{"compound": "amorphous Ga2O3", "system": "Ga atom (bonded to 4 O; 3.00 Å from the defect) at an O vacancy holding one H (charge -1; as H on metal; the missing O was bonded to 3 Ga; nearest metals Ga at 1.7 Å, Ga at 1.9 Å, Ga at 2.1 Å, Ga at 3.1 Å and Ga at 3.3 Å)", "method": "HSE06 on r²SCAN geometries", "remark": "such values missed their lab check; a learned potential made the glass; metals trap two of the electrons; includes a lasting rearrangement of the glass", "nuclear quadrupole coupling constant C_Q of ⁷¹Ga [MHz]": 21.3}
{"compound": "amorphous indium gallium oxide with an atomic In:Ga ratio of 1:2", "system": "Ga atom (bonded to 4 O; to 5 O without the defect; 2.29 Å from the defect) at an O vacancy holding one H (charge -1; as H on metal; the missing O was bonded to 1 In and 3 Ga; nearest metals Ga at 1.4 Å, Ga at 2.0 Å, Ga at 2.3 Å, In at 3.1 Å and Ga at 3.3 Å)", "method": "r²SCAN", "remark": "such values missed their lab check; a learned potential made the glass; metals trap two of the electrons, and in HSE06 such forms are almost never as stable as charge +1", "nuclear quadrupole coupling constant C_Q of ⁷¹Ga [MHz]": 27.2, "asymmetry parameter η of the electric field gradient tensor": 0.41}